DFT results

Within DFT-r2SCAN, a copper–silicon defect pair (Cu<sub>Ga</sub>–Si<sub>Ga</sub>) in zinc-blende AsGa (charge -1, atom: Cu with 4 As at 2.35 to 2.37 Å, part of the defect) is found to have a QTAIM atomic charge of Cu in the ground state of 0.19 e.

Within DFT-r2SCAN, Cu on Si's site in IrSi in Pnma is found to have a QTAIM atomic charge q(Cu) of 0.20 e, a local magnetic moment on Cu of 0 Bohr magnetons, a V<sub>rel</sub> of 0.2 Å^3, a nearest Cu–Ir separation of 2.53 Å and a nearest Cu–Si separation of 2.61 Å.

Copper diffusing interstitially in Pd<sub>2</sub>Si in No. 189 was studied in DFT-r2SCAN, where its QTAIM (Bader) net atomic charge of Cu at the saddle point equals 0.12 e, its Cu magnetic moment at the saddle point equals 0 Bohr magnetons, its relaxation volume at the saddle point equals 24.1 Å^3, its d<sub>min</sub>(Cu-Si) at the TS equals 2.39 Å and its d<sub>min</sub>(Cu-Pd) at the TS equals 2.66 Å.

Within r2SCAN on r2SCAN+rVV10 geometries, a surface Cu atom (bonded to 9 Cu, and to 2 Co of the adsorbate; level with the adsorbate-free surface's top heavy atom) beside intact adsorbed Co2(CO)8 on bare (111)-oriented copper surface (areal coverage of 1.14 per square nanometer) (remark: at best metastable, as a reacted form is lower) is found to have a Q<sub>Bader</sub> of Cu (ground state) of -0.06 e and a Bader charge of Cu with the core hole (hole charge included) of 0.46 e.

A surface Cu atom (bonded to 2 O; 0.6 Å below the adsorbate-free surface's top heavy atom) beside reacted 1,3-dimethylimidazol-2-ylidene (turned into C5H8N2O (with O from the slab, with no bond to the surface)) on bare, unpassivated (111) Cu<sub>2</sub>O (areal coverage of 0.81 per square nanometer) was studied in r2SCAN on r2SCAN+rVV10 geometries (remark: another termination may be more stable; the surface is metastable, as it has a lower form; includes a rearrangement of the slab; other products may be lower), where its Q<sub>Bader</sub> of Cu (ground state) equals 0.58 e and its Bader charge of Cu with the core hole (hole charge included) equals 1.12 e.